formula	symmetry	system	theory	result
SnGe3Si2N8	Pm	neutral N vacancy (site 1 of 8), 28-atom cell	DFT-r2SCAN	total spin magnetic moment of the cell 0.958 μB; maximum local spin moment 0.175 μB
(112̄0) SnGe₄STe₄ surface	R3m	6.3 Å film	DFT-r2SCAN	theoretical Eg 0.54 eV